PET-MAD-S 1.6 (machine-learned potential) run on Si3Ge5 (P-43m) finished: aggregate shear-wave velocity V_S = 3.245 km/s, Debye temperature Θ_D from the average sound velocity = 384.3 K
PET-MAD-S 1.6 (machine-learned potential) run on AuPd₃Sr₂Ge₄ (C222, orthorhombic) finished: aggregate shear-wave velocity V_S = 1.950 km/s, Debye temperature Θ_D from the average sound velocity = 239.0 K
rigid-ion Morse (force field) run on Sn₃SrBa₂O₉ (P3̄m1, trigonal) finished: aggregate shear-wave velocity V_S = 3.651 km/s, Debye temperature Θ_D from the average sound velocity = 502.5 K
PET-OMAD-S (machine-learned potential) run on PbSn₃Pd₈Ge₄ (Cm, monoclinic) finished: aggregate shear-wave velocity V_S = 1.930 km/s, Debye temperature Θ_D from the average sound velocity = 249.0 K
MACE-MPA-0 (machine-learned potential) run on In₉NiCoK (P6̄m2, hexagonal) finished: aggregate shear-wave velocity V_S = 1.638 km/s, Debye temperature Θ_D from the average sound velocity = 187.2 K
bond-order (force field) run on ordered CdTe₀.₇₅Se₀.₂₅ (P4̄3m, cubic) finished: aggregate shear-wave velocity V_S = 1.739 km/s, Debye temperature Θ_D from the average sound velocity = 181.8 K
PET-MAD-S 1.6 (machine-learned potential) run on AlInB4N6 (Cm) finished: aggregate shear-wave velocity V_S = 4.638 km/s, Debye temperature Θ_D from the average sound velocity = 720.0 K
SevenNet-l3i5 (machine-learned potential) run on Mn3FeCo4P4 (Pm) finished: aggregate shear-wave velocity V_S = 2.991 km/s, Debye temperature Θ_D from the average sound velocity = 444.8 K
MACE-MPA-0 (machine-learned potential) run on Al₄CdZnO₈ (F4̄3m, cubic) finished: aggregate shear-wave velocity V_S = 3.970 km/s, Debye temperature Θ_D from the average sound velocity = 608.2 K
PET-OMat-S (machine-learned potential) run on Sn₂Mn₃VTa₂ (Amm2, orthorhombic) finished: aggregate shear-wave velocity V_S = 1.934 km/s, Debye temperature Θ_D from the average sound velocity = 253.8 K
PET-OMAD-S (machine-learned potential) run on In₄PN₃ (P4̄3m, cubic) finished: aggregate shear-wave velocity V_S = 2.490 km/s, Debye temperature Θ_D from the average sound velocity = 319.3 K
PET-OMat-S (machine-learned potential) run on SnC₃Si₁₂ (P3m1, trigonal) finished: aggregate shear-wave velocity V_S = 4.341 km/s, Debye temperature Θ_D from the average sound velocity = 556.6 K